{"compound": "α-cristobalite SiO2(101) with 4.9 single silanols per nm²", "system": "O atom (in Cl3HOW; bonded to H and W) of the adsorbed product of the step O-WCl4* + H2O → O-WCl3(OH)* + HCl (earlier: WCl5 binds at O-H and loses Cl as HCl), coverage 0.61 per nm²", "method": "r²SCAN on r²SCAN+rVV10 geometries", "remark": "the product may have lower forms; less sure, as electrons probably drifted into a level that the hole pulls down", "Q_Bader of O (final state, incl. core-hole charge) [e]": -0.73, "adsorbate's uptake of Bader electrons in response to core ionisation (overstates the charge transfer)": 0.23}
{"compound": "hydroxylated monoclinic HfO2(-111), with 2.3 terminal OH and 2.3 bridging OH per nm²", "system": "O atom (bonded to C and Si, and to Hf of the surface; one of 2 alike) of intact adsorbed Si(nPr)(OMe)3, coverage 0.76 per nm²", "method": "r²SCAN on r²SCAN+rVV10 geometries", "Bader atomic charge q(O) in the electronic ground state [e]": -1.36, "Q_Bader of O (final state, incl. core-hole charge) [e]": -0.80, "adsorbate's uptake of Bader electrons in response to core ionisation (overstates the charge transfer)": 0.18}